Simulation summary

According to r2SCAN, the (0001) face of trigonal Na2Al2O(BO3)2 (space group P-31c, trigonal) has a specific surface energy of 0.4 J/m².
At the r2SCAN+rVV10 level, the (110) face of orthorhombic InS shows a specific surface energy of 0.7 J/m².
At the r2SCAN level, the (001) face of monoclinic ordered Mg2Hf0.125Ti0.875O4 (space group C2, monoclinic) (remark: may be polar) shows a specific surface energy of 2.0 J/m².
According to r2SCAN, the (211) face of cubic Al31Si (space group Pm-3m, cubic) has a specific surface energy of 1.0 J/m².
According to r2SCAN, the (110) face of L21 Zr2TiAl has a specific surface energy of 1.8 J/m².
At the r2SCAN+rVV10 level, the (011) face of monoclinic Ag3InI6 (space group P21, monoclinic) shows a specific surface energy of 0.2 J/m².
According to r2SCAN, the (211) face of tetragonal Hf2MnSi2 (space group P4/mbm, tetragonal) has a specific surface energy of 2.0 J/m².
According to r2SCAN+rVV10, the (011) face of orthorhombic CsBaBi (space group Pnma, orthorhombic) has a specific surface energy of 0.4 J/m².
At the r2SCAN level, the (001) surface of Gd3NCl6 (space group P-1) shows a specific surface energy of 0.1 J/m².
At the r2SCAN+rVV10 level, the (111) face of η-Hf4Zn2N shows a specific surface energy of 2.2 J/m².
According to r2SCAN+rVV10, the (001) face of tetragonal ordered PbZr0.5Ti0.5O3 (space group P4mm, tetragonal) has a specific surface energy of 1.0 J/m².
According to r2SCAN, the (10-11) face of trigonal BiPd2Te3 (space group P-3m1, trigonal) has a specific surface energy of 0.4 J/m².
At the r2SCAN level, the (001) surface of MgZn7O8 (space group Cm) (another cut) shows a specific surface energy of 1.2 J/m².
At the r2SCAN+rVV10 level, the (101) face of monoclinic MgHg2Te3 (space group Cc, monoclinic) shows a specific surface energy of 0.3 J/m².
According to r2SCAN, the (10-12) face of hexagonal SrTiSi3O9 (space group P-6c2, hexagonal) (remark: may be polar) has a specific surface energy of 1.4 J/m².
At the r2SCAN level, the (010) face of triclinic Zn15OsO16 (space group P1, triclinic) shows a specific surface energy of 0.9 J/m².
In experiments on TiO2 (brookite, Pbca), the mean surface energy is 1 J/m² (calorimetry). According to r2SCAN, the (001) surface of brookite TiO2 (space group Pbca) has a specific surface energy of 1.1 J/m².
At the r2SCAN level, the (131) face of orthorhombic LaNi4Pt (space group Cmmm, orthorhombic) shows a specific surface energy of 1.8 J/m².
At the r2SCAN level, the (201) face of orthorhombic CdIn2Br4 (space group Pbam, orthorhombic) (remark: perhaps lowered by a distortion) shows a specific surface energy of 0.2 J/m².
At the r2SCAN level, the (331) face of cubic Al27BiP26 (space group F-43m, cubic) (remark: may be polar) shows a specific surface energy of 1.2 J/m².
At the r2SCAN level, the (010) face of orthorhombic Hf2AgN (space group Cmcm, orthorhombic) shows a specific surface energy of 1.6 J/m².
At the r2SCAN+rVV10 level, the (21-30) face of NiAs-type PtBi shows a specific surface energy of 0.9 J/m².
According to r2SCAN, the (01-12) face of rhombohedral Sc17TiB36 (space group R-3m, rhombohedral) has a specific surface energy of 2.5 J/m².
At the r2SCAN level, the (10-10) face of hexagonal Y5Pb3 (space group P63/mcm, hexagonal) shows a specific surface energy of 1.1 J/m².